## In0.25Al0.1875Ga0.5625As/Al0.6875Ga0.3125As0.75Sb0.25 on GaAs(001)
HSE06 with spin–orbit coupling results
ΔE<sub>c</sub> (Al<sub>0.6875</sub>Ga<sub>0.3125</sub>As<sub>0.75</sub>Sb<sub>0.25</sub> relative to In<sub>0.25</sub>Al<sub>0.1875</sub>Ga<sub>0.5625</sub>As): 0.242 eV
ΔE<sub>v</sub> (In<sub>0.25</sub>Al<sub>0.1875</sub>Ga<sub>0.5625</sub>As relative to Al<sub>0.6875</sub>Ga<sub>0.3125</sub>As<sub>0.75</sub>Sb<sub>0.25</sub>): -0.0787 eV
computed bandgap of In<sub>0.25</sub>Al<sub>0.1875</sub>Ga<sub>0.5625</sub>As: 1.26 eV
computed bandgap of Al<sub>0.6875</sub>Ga<sub>0.3125</sub>As<sub>0.75</sub>Sb<sub>0.25</sub>: 1.43 eV

## hexagonal cobalt(10-10)/lanthanum oxyfluoride (101) contact
r2SCAN+rVV10 with HSE06 band edges results
remark: this method failed a lab check: a barrier's change between two metals on one substrate
n-type barrier height: 3.11 eV
p-type barrier height: 3.28 eV

## indium(101)–magnesium tungstate (010) interface
r2SCAN+rVV10 results
remark: this method failed a lab check: a work of adhesion's change between two substrates
interface separation energy: 0.400 J m⁻²
W<sub>adh</sub> (upper limit 2 × metal surface energy): 0.402 J m⁻²
angle of contact: 103 degrees

## sodium(100)/bismuth indate (110) interface, fit 2
r2SCAN+rVV10 results
remark: this method failed a lab check: work of separation
work of separation per unit area: 1.32 J m⁻²

## silver cobalt oxide (0001)/rhombohedral alumina(0001) interface
r2SCAN+rVV10 results
work of separation per unit area: 1.06 J m⁻²
minimum atom–atom distance between film and substrate: 2.39 Å
interface dipole (ID): 1.20 eV

## chalcopyrite BeSiAs<sub>2</sub>(102) surface
r²SCAN results
surface energy: 1.05 J m⁻²

## monolayer MoS2 on Td-MoTe2
r2SCAN+rVV10 results
rigid work of separation: 0.274 J m⁻²
interlayer distance: 3.42 Å
work function Φ of the contact: 4.72 eV
sheet-induced vacuum level shift: 0.128 eV

## Hf<sub>3</sub>SnO<sub>8</sub>(021) surface (#3)
r²SCAN results
surface energy: 1.61 J m⁻²

## zirconium(0001)/antimony telluride (0001) interface
r2SCAN+rVV10 results
remark: this method failed a lab check: work of separation
work of separation per unit area: 1.71 J m⁻²

## molybdenum phosphide (10-10)/lanthanum vanadate (010) contact
r2SCAN+rVV10 with HSE06 band edges results
remark: this method failed a lab check: a barrier's change between two metals on one substrate
n-type barrier height: 1.27 eV
p-type barrier height: 3.85 eV

## F-43m TiPtGe(110) on Fd-3m Ge(100), fit 2
r2SCAN+rVV10 with HSE06 band edges results
ΔE<sub>v</sub> (TiPtGe relative to Ge): -0.563 eV
ΔE<sub>c</sub> (TiPtGe relative to Ge): 0.271 eV

## Im-3m Mo(110) on P-3m1 PtS2(0001)
r2SCAN+rVV10 with HSE06 band edges results
remark: this method failed a lab check: a barrier's change between two metals on one substrate
n-type barrier height: 0.666 eV
p-type barrier height: 0.534 eV

## In0.0625Al0.9375As0.3125P0.6875/GaP on Al0.5625Ga0.4375P(001)
HSE06 with spin–orbit coupling results
ΔE<sub>c</sub> (GaP relative to In<sub>0.0625</sub>Al<sub>0.9375</sub>As<sub>0.3125</sub>P<sub>0.6875</sub>): 0.513 eV
ΔE<sub>v</sub> (In<sub>0.0625</sub>Al<sub>0.9375</sub>As<sub>0.3125</sub>P<sub>0.6875</sub> relative to GaP): -0.266 eV
computed bandgap of In<sub>0.0625</sub>Al<sub>0.9375</sub>As<sub>0.3125</sub>P<sub>0.6875</sub>: 1.93 eV
computed bandgap of GaP: 2.18 eV

## RbTmO<sub>2</sub>(0001)/strontium selenide (100) interface
r2SCAN+rVV10 results
work of separation per unit area: 0.161 J m⁻²
minimum atom–atom distance between film and substrate: 3.76 Å
interface dipole (ID): -0.421 eV

## R-3 CaSnO3(01-12) on I-42d ZnSiAs2(101)
r2SCAN+rVV10 with HSE06 band edges results
ΔE<sub>v</sub> (CaSnO<sub>3</sub> relative to ZnSiAs<sub>2</sub>): -3.04 eV
ΔE<sub>c</sub> (CaSnO<sub>3</sub> relative to ZnSiAs<sub>2</sub>): 0.0694 eV

## Ti<sub>3</sub>AlC(110)/copper gallium sulfide (110) interface
r2SCAN+rVV10 results
minimum atom–atom distance between film and substrate: 2.35 Å
interface dipole (ID): -1.41 eV

## Ir(001) on LaAlO3(10−10) (rhombohedral perovskite structure)
r2SCAN+rVV10 results
interfacial distance: 1.59 Å

## indium tantalate (010)/trigonal silica(10-10) stack
r2SCAN+rVV10 with HSE06 band edges results
ΔE<sub>v</sub> (InTaO<sub>4</sub> relative to SiO<sub>2</sub>): -0.534 eV
ΔE<sub>c</sub> (InTaO<sub>4</sub> relative to SiO<sub>2</sub>): -3.04 eV

## chrome carbide (001)/tantalum hemicarbide (0001) interface
r2SCAN+rVV10 results
work of separation per unit area: 5.46 J m⁻²
minimum atom–atom distance between film and substrate: 2.40 Å
ΔΦ (Cr<sub>3</sub>C<sub>2</sub> relative to Ta<sub>2</sub>C): -0.166 eV

## Cmcm ScGe2(001) on P-421c Pd4Se(100), fit 3
r2SCAN+rVV10 results
work of separation per unit area: 3.58 J m⁻²
minimum atom–atom distance between film and substrate: 2.34 Å
ΔΦ (ScGe<sub>2</sub> relative to Pd<sub>4</sub>Se): -0.703 eV

## praseodymium hexaboride (111)/BaNb<sub>7</sub>O<sub>9</sub>(001) interface
r2SCAN+rVV10 results
work of separation per unit area: 0.994 J m⁻²
minimum atom–atom distance between film and substrate: 2.39 Å
ΔΦ (PrB<sub>6</sub> relative to BaNb<sub>7</sub>O<sub>9</sub>): 1.10 eV

## lead sulfide (111)/rhombohedral indium monoselenide (0001) stack
r2SCAN+rVV10 with HSE06 band edges results
ΔE<sub>v</sub> (PbS relative to InSe): 1.38 eV
ΔE<sub>c</sub> (PbS relative to InSe): 0.697 eV

## InGaAs (50% In)–In<sub>0.1875</sub>Al<sub>0.5625</sub>Ga<sub>0.25</sub>As heterointerface on a (001) In<sub>0.25</sub>Al<sub>0.75</sub>As substrate
HSE06 with spin–orbit coupling results
ΔE<sub>c</sub> (In<sub>0.1875</sub>Al<sub>0.5625</sub>Ga<sub>0.25</sub>As relative to In<sub>0.5</sub>Ga<sub>0.5</sub>As): 0.659 eV
ΔE<sub>v</sub> (In<sub>0.5</sub>Ga<sub>0.5</sub>As relative to In<sub>0.1875</sub>Al<sub>0.5625</sub>Ga<sub>0.25</sub>As): 0.368 eV
computed bandgap of In<sub>0.5</sub>Ga<sub>0.5</sub>As: 0.727 eV
computed bandgap of In<sub>0.1875</sub>Al<sub>0.5625</sub>Ga<sub>0.25</sub>As: 1.75 eV

## PtCoO<sub>2</sub>(01-12)/PdCoO<sub>2</sub>(01-12) interface, fit 2
r2SCAN+rVV10 results
work of separation per unit area: 1.74 J m⁻²
minimum atom–atom distance between film and substrate: 1.94 Å
ΔΦ (PtCoO<sub>2</sub> relative to PdCoO<sub>2</sub>): 0.0519 eV